harmonic transition-state theory on r2SCAN+rVV10//rev-vdW-DF2 predicts that Al(N(CH3)2)2(Cp)* → Al(N(CH3)2)(Cp)* + N(CH3)2* on the Al/Ru-terminated RuAl(110) surface (remark: the same calculation in rev-vdW-DF2 missed its lab check on barriers; an adsorbate's ring lies on the surface, and has nearly left its metal; the slab's lower magnetic state isn't used) has a log10(k1/s⁻¹), forward step, T = 200 °C of -0.4, a log10(k1/s⁻¹), forward step, T = 300 °C of 2.1, a log10(k1/s⁻¹), forward step, T = 400 °C of 3.8 and a log10(k_rev/s⁻¹) at 300 °C, per site at unit coverages of 6.3. rev-vdW-DF2//r2SCAN+rVV10 predicts that the reaction O-H* + CoCp2 → O-Co(C5H5)* + CpH (first ligand exchange) on monoclinic HfO2(-111) with hydroxyl coverages of 2.3 OH/nm² (terminal) and 2.3 OH/nm² (bridging) (1.31 nm² cell) (remark: not checked against measurements) has an adsorption energy of the reactant before it reacts (negative values mean binding) of -0.82 eV, a reaction energy ΔE, separated reactants → separated products, at the most favorable site found of 0.11 eV and a ΔE_rxn from the separated reactants to the adsorbed products, prior to desorption of 0.10 eV. rev-vdW-DF2//r2SCAN+rVV10 predicts that the reaction AlMe3 → AlMe2* + Me* (dissociative adsorption) on bare Ge(100) surface with buckled (asymmetric) dimers ordered p(2×2) (1.28 nm² cell) (remark: not checked against measurements) has an energy of the product relative to the separated reactants of -1.46 eV and an energy of the product at the best site found, relative to the separated reactants of -1.59 eV. PBEsol on rescaled r2SCAN geometries gives the V_Ta–Cl complex in hexagonal Ta2AlC [P6_3/mmc, no. 194] (Cl next to 3 Al and 1 Ta, including the vacancy's formation, Cl taken from HCl with release of H2, removed Ta referred to the pure element) (remark: not checked against measurements) an E_sol (no ZPE) of 4.92 eV and a ZPE-corrected solution energy (ZPE from r2SCAN) of 4.92 eV. r2SCAN predicts that a free-standing 0.71 nm thick (111) film of Au [Fm-3m] (3 atomic layers, with 6.8 H atoms/nm² adsorbed in an ordered layer on the top face, 300 K, current along [10-1], by projection on atomic spheres) (remark: the adsorbed layer is unstable against desorbing as molecules) has a fraction of the ballistic conductance carried by the adsorbed H atoms of 1.6 %, a G_layer/G_total (ballistic, layer 1 from the top) of 30.3 %, a G_layer/G_total (ballistic, layer 2 from the top) of 32.3 % and a G_layer/G_total (ballistic, layer 3 from the top) of 35.8 %. PBEsol (partly with r2SCAN force constants) + T-matrix and Boltzmann transport gives a Ba_C center in 4H-silicon carbide (4H polytype, hexagonal (h) C site, charge +2, 2 unpaired electrons, no free-carrier scattering, 1e20 defects/cm³, averaged over directions) (remark: the same calculation in r2SCAN missed its lab check on dopants that give free carriers; leaves out scattering by the defect's spin or reorientation; from a small supercell, whose images affect the defect strongly; sensitive to a small gap between the defect's levels) a lattice thermal conductivity at 300 K with defect scattering from the mass difference only of 141 W/m-K. rev-vdW-DF2 predicts that Ti(N(CH3)2)2Cl2 adsorbed on Al-terminated Al3Ti(110) precovered with 17.1 Al per nm² (1.4 nm² cell) has a d_min(Ti–Al), adsorbate Ti to surface Al of 2.76 angstrom, a d_min(N–Al), adsorbate N to surface Al of 2.08 angstrom, a d_min(Cl–Al), adsorbate Cl to surface Al of 2.47 angstrom, a longest titanium-nitrogen bond length in the adsorbate of 2.06 angstrom, a longest carbon-nitrogen bond length in the adsorbate of 1.49 angstrom and a longest titanium-chlorine bond length in the adsorbate of 2.47 angstrom. HSE06 gives the C_B–C_B center in cubic boron nitride (charge +1, spin 1/2, about Cs symmetry, nucleus: B with 4 N at 1.55 to 1.57 Å, 2.35 Å from the atom with the most spin, mean of 2 alike) a CQ(¹¹B) of 0.40 MHz, a η of 0.39, a site spin magnetisation (Voronoi-cell integration) of 0.020 electrons, a l = 0 projected spin population in the atom's PAW sphere of 0.004 electrons and a l = 1 component of the spin population in the atom's PAW sphere of 0.007 electrons. LAK on r2SCAN geometries predicts that a Zn atom (bonded to 4 O; 3.04 Å from the defect) at an O vacancy with one H 2.2 Å away (charge -1; as H on metal; the missing O was bonded to 2 Ga and 2 Zn; the metals nearest to the vacant site are Ga at 1.4 Å, Ga at 1.6 Å, Zn at 2.1 Å, Zn at 2.6 Å and Zn at 2.7 Å) in amorphous GaZnO_x (Ga/Zn = 1/1) (remark: such values missed their lab check; a learned potential made the glass; metals trap two of the electrons) has a C_Q(⁶⁷Zn) of 15.3 MHz. r2SCAN predicts that the O_As–Si_Ga center in zinc-blende gallium arsenide [F-43m, no. 216] (charge 0, Cs symmetry, local vibrational mode: the 3rd highest of 4) has a fraction of the mode's kinetic energy localized on the defect's Si atom of 0.55, a fraction of the mode's kinetic energy localized on the defect's O atom of 0.28, a fraction of the mode's kinetic energy on a Ga atom 1.97 Å from the defect's O atom of 0.05, a fractional contribution to the mode's kinetic energy from the larger contributor of 2 arsenic atoms 2.38 Å from the defect's silicon of 0.04, a fraction of the mode's kinetic energy on an As atom 2.38 Å from the defect's Si (smaller fraction of 2 such atoms) of 0.04 and an angle of the mode eigenvector to a ⟨100⟩ axis at the defect's silicon atom of 12 deg. rev-vdW-DF2 gives Al(C2H5)F2/Ni2Al3(10-11) (Al-terminated) a change in zero-point energy upon adsorption of 0.01 eV, a work-function difference between the surface with and without the adsorbate, one adsorbate per 1.21 nm² of 0.17 eV and an upper end of the adsorbate's harmonic vibrational spectrum of 2983 cm⁻¹. DD-r2SCAN gives an Ir_Zr center in monoclinic zirconia (net spin 1 μB at charge 0 and 0 μB at charge -1) (remark: the host also self-traps holes; such values missed their lab check) an emission linewidth at 0 K for hole capture by the -1 charge state of 0.52 eV. r2SCAN+rVV10 gives one N2 molecule in non-crystalline GeO2 (at one cell's bottleneck, in a ring of 11 Ge and 11 O atoms, centred 1.72 Å from the nearest atom of the undisturbed glass, closest contact N to O 2.57 Å) (remark: a learned potential made the glass; the top is approximate, as no saddle converged) a jump length across the barrier of 4.5 angstrom, a largest net host-atom displacement for the hop across the barrier of 1.0 angstrom, a migration energy Em for that individual jump from its shallower side, computed with coarser settings of 0.43 eV and a single-jump Ea from the more stable side (coarser settings) of 0.99 eV. r2SCAN+rVV10//rev-vdW-DF2 predicts that the reaction Ni(tmeda)Cl2* + Al(N(CH3)2)2* → Ni(tmeda)Cl* + Al(N(CH3)2)2Cl* on Al-terminated NiAl(100) (tmeda: tetramethylethylenediamine) (remark: this method puts whole depositions too far uphill) has an energy change of the surface reaction, each species adsorbed on its own of -0.44 eV. ωB97M-V/SMD//B3LYP-D4 predicts that TS2 for cleavage of the In–N bond of the InN model cluster InF2(H2O)-NHIn(OH)2(H2O) by HF in water (3 further explicit waters, etchant at 1 mol/L, a path on which the metal first binds the new group; at this point: In-N breaks and 2 H transfers) has a Wiberg bond index of the In–N bond to the leaving group of 0.11, a charge of the central In in Knizia's intrinsic atomic orbital scheme of 1.65 e and an IAO partial charge of the leaving nitrogen atom of -1.01 e. ωB97X-D3(BJ) predicts that the product-side complex along the gas-phase abstraction path from WOF4 + GeH3 to WOF3 + GeH3F (doublet) has a relative entropy at 298 K and 1 bar (vs. separated reactants) of -125.3 J/(mol K), a q_Hirshfeld (first reactant fragment) of -0.39 e and a net spin population on the first reactant fragment of 0.99. HSE06 on r2SCAN geometries gives a Ga atom (bonded to 4 O; 3.86 Å from the defect) at interstitial H (charge -1; as a hydroxyl; nearest metals Zn at 2.3 Å, Ga at 2.4 Å, Ga at 2.5 Å, Zn at 2.6 Å and Ga at 3.3 Å) in amorphous Ga-Zn oxide (Ga:Zn = 2:1) (remark: such values missed their lab check; a learned potential made the glass; it may ionize in a larger cell; metals trap two of the electrons) a C_Q(⁷¹Ga) of 27.9 MHz. RPBE//rev-vdW-DF2 predicts that SiH3Cl* dissociation to SiH2Cl* and H* on the Ni/Si-terminated NiSi(111) surface at a preadsorbed Cl coverage of 6.9 nm⁻² (1.16 nm² cell) (remark: the clean surface's value is doubtful; it binds differently on the clean surface) has an ETS(covered) − ETS(clean), both relative to the gas phase of 0.93 eV. RPBE on r2SCAN geometries predicts that Re substituting for Hf at the I2 intrinsic stacking fault on (0001) in hexagonal hafnium (Hf) [P6_3/mmc, no. 194] (remark: not checked against measurements; a lower structure may be missing) has a segregation energy at the site closest to the fault plane (negative = bound) of 0.037 eV and a minimum segregation energy among sites near the fault, negative if attractive of -0.153 eV. HSE06 gives the C_O–Ca_Al center in alpha-alumina (in its lowest form at each charge) (remark: the supercell may bias an open shell's anisotropy; not checked against measurements) a ∂E^f/∂ε_biax, (001) plane, tensile ε > 0, q = -1, EF = VBM of -577 meV/%, a strain sensitivity of the defect formation energy under [100] uniaxial tensile stress, signed minimum over orientations (q = -1, Fermi level at VBM) of -240 meV/% and a max ∂E_form/∂ε for [100] uniaxial stress, tension positive, maximum taken over orientations, charge state q = -1, εF = VBM of -171 meV/%. r2SCAN + Landauer transport predicts that B at the (114)[1-10] Σ9 STGB of fcc Ir (interstitial, 0.8 solute atoms per nm²) (remark: this method missed its lab check on pure metals' clean boundaries; a lower structure may exist; may not be converged) has a ΔRA relative to the clean boundary of -0.019 fΩ m², a specific resistance of 0.531 fΩ m², a mean probability of electron backscattering at the interface of 52.1 % and a G/A (Landauer) of 0.9799 ×10¹⁵ S/m². r2SCAN+rVV10 predicts that a W atom (in F4W; bonded to 4 F, and to 2 O of the surface) of the adsorbed product of the step O-H* + O-WF5* → (O)2WF4* + HF (earlier: WF6 binds at O-H and loses F as HF) on amorphous InGaZnO4 with 6.9 OH groups/nm² (coverage 0.86 per nm²) (remark: one small patch, and a learned potential made the glass; the surface is metastable, as it has a lower form; the product may have lower forms) has a length of the shortest tungsten–fluorine bond of 1.85 angstrom, a maximum W–F bond length of 1.93 angstrom, a minimum W–O bond distance to the substrate of 1.81 angstrom, a W-O bond length to surface (max) of 1.82 angstrom and a vertical distance above the highest heavy atom of the adsorbate-free surface of 0.1 angstrom. HSE06 predicts that tetragonal (P42/nmc) Hf0.5Zr0.5O2 with Pr on 12.5% of the cation sites and compensating vacancies on 3.12% of the O sites (stress-free, one quasi-random Hf14Zr14Pr4O62 cell) (remark: not checked against measurements; 4f levels left out) has a calculated E_gap (counting any defect levels) of 5.58 eV. r2SCAN predicts that an In atom (bonded to 5 O; 3.96 Å from the defect) at an O vacancy holding one H (charge +1; as H on metal; the missing O was bonded to 4 In; nearest metals In at 1.9 Å, In at 2.4 Å, In at 2.4 Å, In at 2.8 Å and Zn at 3.5 Å) in amorphous InZnO_x (In/Zn = 2/1) (remark: such values missed their lab check, which had only other elements; a learned potential made the glass) has an indium-115 quadrupolar coupling C_Q of 425 MHz and a quadrupole asymmetry parameter η of 0.10. r2SCAN+rVV10 predicts that an unsupported (100) film of bct (P42/mnm) AlN, 6 cation layers thick (indexed on a 5.3 × 5.3 × 3.1 Å cell, 2×1 cell, with 3 H2O taken up on each face per 33 Å² cell) (remark: not checked against measurements) has an ECoN in cation layer 1 from the surface (mean of both sides) of 4.2, an ECoN in cation layer 2 from the surface (mean of both sides) of 4.0 and an ECoN in cation layer 3 from the surface (mean of both sides) of 4.0. HSE06 predicts that C_O with added H near the a-SiO2/a-InGaZnO4 interface (1.2 Å into the amorphous SiO2 from interface 1) (remark: one site in one model; one charge is only metastable; the passivant doesn't stay bonded at the defect; the defect moves or rebonds away from this site; includes a wider rearrangement of the stack; an unsure charge correction; this method missed its lab check) has a (+5/+4) charge transition level above the a-InGaZnO4 VBM of 2.70 eV. r2SCAN+rVV10 gives perovskite-phase BaTiO3 with 1 aluminum and 1 niobium co-substituted for titanium in every 8 formula units (lowest arrangement found, stress-free, space group Cm, pseudocubic axes a ≤ b ≤ c) (remark: not checked against measurements; includes local shifts around the defects) an avg. Ti polar shift ∥ a of 0.064 angstrom, a site-averaged Ti polar displacement δb of 0.064 angstrom and a polar displacement parallel to c averaged over titanium sites of 0.103 angstrom. r2SCAN predicts that cubic scandium trialuminide (Al3Sc) [Pm-3m, no. 221] (L12 structure, in hydrostatic tension) has a strain energy at 0.8% mean linear strain of 2.8 meV/atom, a strain energy at 2% mean linear strain of 17.0 meV/atom, a strain energy at 4% mean linear strain of 64.1 meV/atom, a strain energy at 6% mean linear strain of 135.7 meV/atom, a strain energy at 8% mean linear strain of 227.0 meV/atom and a strain energy at 10% mean linear strain of 333.5 meV/atom. DD-r2SCAN gives a N_i center in bixbyite indium oxide [Ia-3, no. 206] (net spin 0 μB at charge +3 and 1 μB at charge +2) (remark: such values missed their lab check) a vertical optical emission energy, conduction band to defect, charge +3 before capture of 0.67 eV. r2SCAN+rVV10 gives a wurtzite GaN (0001) film sandwiched between short-circuited IrO2-terminated SrIrO3(001) electrodes (8 cation planes thick, cubic perovskite SrIrO3 strained to fit the film, single domain, at the interface that the polarization points away from) (remark: not checked against measurements; an electrode reconstructed; an interface reacted) a d(outermost film cations–first electrode plane) of 2.63 angstrom, a buckling of the interfacial electrode plane of 2.95 angstrom, a total Bader charge in the interface-side half of the electrode slab of -0.73 e/nm², a mean Bader charge on the outermost nitrogen atoms of the film of -1.20 e and a z(outermost N) − z(outermost cations) in the film (z pointing outward) of 1.96 angstrom. r2SCAN predicts that ZrO2 (polar orthorhombic Pca2₁) doped with Nd on 6.25% of the cation sublattice and charge-balanced by vacancies on 1.56% of O sites ((001) film at -2% biaxial strain, one quasi-random Zr30Nd2O63 cell) (remark: not checked against measurements) has an a of 5.205 angstrom, a b-axis length of 4.994 angstrom and a c of 5.205 angstrom. RPBE gives C at an interstitial site of the asymmetric (1 -5 5)/(-7 -1 1) grain boundary (Σ17, 61.9°) in fluorite CoSi2 (site ranked 35 of 107 from the most stable by a learned potential, 0.99 solute atoms per nm²) (remark: not checked against measurements; it moved off that site as it relaxed; may depend on the cell's size) a segregation energy with the solute's ground-state site in bulk CoSi2 taken as zero (negative when bound) of -0.12 eV.